subsurface interstitial O under the Si-terminated MnP-type RhSi(011) surface, axes b < a < c, 1.3 O atoms/nm², most stable site 2.15 to 4.3 Å deep / rev-vdW-DF2 (remark: a whole plane shifted sideways, so it may depend on the slab's size) / lowest of three vibrational eigenfrequencies with only the O atom free to move 227 1/cm / ν_mid(O) (middle of 3 modes, fixed host) 309 1/cm / largest of the three oxygen vibration frequencies in the rigid-lattice approximation 719 1/cm
Ca3Au (Pnma), r2SCAN structure, axes c < a < b / HSE06 / ⟨vF⟩ 4.78 ×10⁵ m/s
gaseous Al(SiMe3)Cl⁻, singlet, anion of: chloro(trimethylsilyl)aluminium / ωB97X-D3(BJ) / Al–Si distance 2.548 Å / Al–Cl distance 2.293 Å / bond angle ∠(Cl–Al–Si) 89 deg
an isolated pair of neutral Ag and La atoms, lowest electronic state found / scalar-relativistic r2SCAN / energy of the highest occupied orbital at an internuclear distance of 1.4 Å -3.26 eV / energy of the highest occupied orbital at an internuclear distance of 1.5 Å -3.22 eV / energy of the highest occupied orbital at an internuclear distance of 1.6 Å -3.16 eV / energy of the highest occupied orbital at an internuclear distance of 1.8 Å -3.00 eV / energy of the highest occupied orbital at an internuclear distance of 2 Å -2.87 eV / energy of the highest occupied orbital at an internuclear distance of 2.2 Å -3.03 eV
In-Ga-Zn oxide (amorphous, 10:1:1 metal atomic ratio), In atom (bonded to 5 O and 1 H; to 5 O without the defect; 2.17 Å from the defect) at an O vacancy holding one H (charge +1; as H on metal; the missing O was bonded to 4 In; nearest metals In at 2.2 Å, In at 2.2 Å, In at 2.3 Å, In at 2.3 Å and In at 3.4 Å) / HSE06 on r2SCAN geometries (remark: such values missed their lab check, which had only other elements; a learned potential made the glass) / ¹¹⁵In C_Q 245 MHz
an isolated pair of neutral Ne and Hg atoms, lowest electronic state found, positive if the Hg end is positive / scalar-relativistic r2SCAN / dipole moment μ at an interatomic distance of 1.2 Å -5.73 D / dipole moment μ at an interatomic distance of 1.3 Å -5.66 D / dipole moment μ at an interatomic distance of 1.4 Å -5.03 D / dipole moment μ at an interatomic distance of 1.5 Å -4.33 D / dipole moment μ at an interatomic distance of 1.6 Å -3.71 D / dipole moment μ at an interatomic distance of 1.8 Å -2.67 D
pristine Ru(0001) compared with an amorphous Si3N4 surface carrying 4.3 NH2 and 4.3 NH groups per nm², initial uptake of bis(2,4-dimethylpentadienyl)ruthenium with no inhibitor, precursor partial pressure 10 Pa / transition-state theory on r2SCAN+rVV10 (no better than guessing on published processes) (remark: this method missed its lab check on sticking probabilities; first steps on ideal surfaces, not a film's selectivity; one patch of a glass that a learned potential made; the slab has a lower form; this approach missed its lab check on selectivity; uptake on Ru(0001) may be too high) / log10[uptake rate on Ru(0001) / uptake rate on Si3N4] at 150 °C 13.4 / log10[uptake rate on Ru(0001) / uptake rate on Si3N4] at 250 °C 10.5 / log10[uptake rate on Ru(0001) / uptake rate on Si3N4] at 350 °C 8.7
a-InGaZnO4, Zn atom (bonded to 4 O; 3.16 Å from the defect) at interstitial H (charge -1; as a hydroxyl; nearest metals Zn at 2.4 Å, Ga at 2.5 Å, Ga at 2.5 Å, In at 2.7 Å and Zn at 3.2 Å) / r2SCAN (remark: such values missed their lab check; a learned potential made the glass; metals trap two of the electrons, and in HSE06 such forms are almost never as stable as charge +1; includes a lasting rearrangement of the glass) / ⁶⁷Zn quadrupole coupling constant (C_Q) -32.9 MHz / asymmetry ηQ of the quadrupole coupling tensor 0.34
180° domain boundary on (21-30) in wurtzite GaN, IDB* structure, kink-kink separation 2.5 cells, kink-mediated wall motion using the existing kinks, ε_biax = +4% (⊥ polar axis) / LDA on r2SCAN+rVV10 geometries (remark: not checked against measurements) / σDW 306.1 mJ/m² / Ea for one-step motion of the whole domain wall, per unit area 158.8 mJ/m²
the reaction N2H4* → 2 NH2* on Ru(10-11) / rev-vdW-DF2 / N–N separation in the transition state of the bond undergoing scission 1.82 Å / magnitude of the imaginary frequency at the transition state in the rigid-slab approximation 427 1/cm / q_Bader(ads) at the TS -0.07 e / zero-point energy contribution to the forward activation barrier -0.10 eV
SiHI3/CoSi(100) with mixed Co/Si termination / rev-vdW-DF2 (remark: an adsorbate has partly split; some starts fell apart, so it may be short-lived) / ZPE change on adsorption -0.01 eV / Bader charge on the adsorbate (net) -0.42 e / ΔΦ_ads at an area of 1.17 nm² per adsorbate 0.09 eV / highest adsorbate normal-mode frequency (harmonic approximation) 2082 1/cm
(100)-oriented Si0.5Ge0.5 with a 2×1 surface whose dimer atoms each carry one Cl, etch step (*Ge)2SiCl2 + HCl(g) → (*Ge)SiCl3 + *GeH (HCl breaking the Si-Ge back bond; once the site has reacted with 1 Cl2), reacting Si: initial d(Si-Cl) = 2.03, 2.09 Å, d(Si-Ge) = 2.37, 2.43 Å, 2.37 Å bond broken, 1.22 nm² supercell / r2SCAN+rVV10 (remark: not checked against measurements; includes the strain of a crowded layer; one random arrangement of the alloy; other bonds change too) / relative energy of the product (separated reactants = 0) 0.00 eV
gaseous bis(ethylcyclopentadienyl)magnesium (Mg(EtCp)2), C atom (bonded to 3 H and C; one of 2 alike), single molecule in vacuum / HSE06 ΔSCF on r2SCAN+rVV10 geometries (remark: its lab check passed, but lacked some of these elements) / C 1s XPS binding energy on the vacuum scale with single-line experimental calibration 290.28 eV / ΔEB(C 1s) relative to C bound to 4 H in CH4(g) -0.56 eV
gaseous Pt(MeCp), name: (methylcyclopentadienyl)platinum / ωB97M-V without VV10//ωB97X-D3(BJ) (remark: not checked against measurements) / mean static electronic polarisability 16.4 Å3
alpha-aluminum(III) oxide (R-3c, No. 167), interstitial Au atom (Au_{i}), growth conditions chosen to minimise the dopant's formation energy, Au chemical potential 0 eV referenced to the element / r2SCAN with HSE06 band edges (remark: a lower state may be missing; not checked against measurements) / charge-state 0 formation energy (EF at the VB maximum) 13.06 eV / charge-state -1 formation energy (EF at the VB maximum) 18.52 eV
CHCHCHCHCO adsorbed on Co(0001) / r2SCAN+rVV10//rev-vdW-DF2 (remark: the same calculation in rev-vdW-DF2 missed its lab check) / ΔEf (vs. CH4(g), H2O(g), H2(g)) 6.09 eV
Mo interstitial in a-GeSe2, total charge +2, EF halfway between the band edges, sample mean over cells with the metal at each cell's lowest-energy site / r2SCAN (remark: not checked against measurements; a learned potential made the glass; the guest binds to a flaw of the glass in some cells; the glass settled further in some cells) / solution energy relative to bulk Mo 0.93 eV / formation energy with μ_Mo set to the energy of an isolated Mo atom -4.68 eV
gaseous MoEtCl⁻, sextet, rearranged, anion of: chloro(ethyl)molybdenum / ωB97M-V//ωB97X-D3(BJ) / electronic energy difference E(quartet) − E(sextet) 0.27 eV
4H-carborundum (P6_3mc, No. 186), Sc substitutional on C (Sc_{C}), 4H polytype, hexagonal C site, charge state +1, Sc relaxed off-center, resembling a vacancy-interstitial pair, free-carrier scattering neglected, defect concentration 1×10²⁰ cm⁻³ / r2SCAN + T-matrix and Boltzmann transport (remark: this method missed its lab check on dopants that give free carriers) / mean inverse phonon lifetime at 2 THz from the defect mass difference alone 0.10 ns⁻¹ / mean inverse phonon lifetime at 3 THz from the defect mass difference alone 0.59 ns⁻¹ / mean inverse phonon lifetime at 4 THz from the defect mass difference alone 2.3 ns⁻¹ / mean inverse phonon lifetime at 6 THz from the defect mass difference alone 22 ns⁻¹ / mean inverse phonon lifetime at 8 THz from the defect mass difference alone 95 ns⁻¹ / mean inverse phonon lifetime at 12 THz from the defect mass difference alone 36 ns⁻¹
gas-phase reaction Al(CH3CH(CH2)CH3)2(acac) → Al(CH3C(O)CHC(CH2)O)(CH3CH(CH2)CH3) + CH3CH(CH3)CH3, acac: acetylacetonate / transition-state theory on ωB97M-V//PBE0-D3(BJ) with Lindemann falloff (remark: this method missed its lab check on main-group rates) / common logarithm of the gas-phase rate coefficient in s⁻¹ at 300 °C, N2 pressure 100 Pa -8.1
the aqueous conversion of [Zn(NO3)2(H2O)4] (octahedral, singlet, ligand bound by 2 O) to [Zn(NO3)2(H2O)2] (octahedral, singlet, ligand bound by 4 O), balanced by liquid water; ligand, in any protonation state: nitrate / LC-ωPBE-D3(BJ)/SMD//B3LYP-D4 with no outer waters (remark: not checked against measurements) / ΔG° at 25 °C -8.9 kJ mol⁻¹
C14 Laves phase YRe2, after r2SCAN structural relaxation / r2SCAN with spin–orbit coupling / ballistic-limit conductance per cross-sectional area, current crossing the (0001) plane 0.503 ×10¹⁵ S/m² / ballistic-limit conductance per cross-sectional area, current crossing the (10-10) plane 0.454 ×10¹⁵ S/m² / ballistic-limit conductance per cross-sectional area, current crossing the (11-20) plane 0.467 ×10¹⁵ S/m² / ballistic-limit conductance per cross-sectional area, current crossing the (10-11) plane 0.501 ×10¹⁵ S/m²
aqueous cleavage of the Zn-O bond of Zn(OH)(H2O)2-OZn(OH)(H2O)2 (a cluster model of an oxide of In, Ga, Zn or Sn, such as IGZO or ITO) by HF with H3O⁺, with 3 extra waters treated explicitly, 1 mol L⁻¹ preassembled etchant, metal first coordinates the incoming group / LC-ωPBE-D3(BJ)/SMD//B3LYP-D4 (remark: this method missed its lab check; the change with temperature is unreliable; the metal has fewer neighbors than in many solids, so may react far more easily than its film; the metal may hold too few waters; ωB97M-V's barriers on metals are below measured ones; forms with a further bridge, which can be much lower, were left out) / log10 of the per-bond transition state theory rate in s⁻¹ at 80 °C with 1 M preformed etchant complex 7.9
nitrogen substituting for oxygen in amorphous indium gallium zinc oxide (In:Ga:Zn = 2:2:1), in place of an O atom that was bonded to four In atoms at 2.10, 2.11, 2.16 and 2.65 Å / HSE06 (remark: a learned potential made the glass; not checked against measurements, and a related check on crystals missed; one site in one model) / (+/−) transition level above the valence band 1.29 eV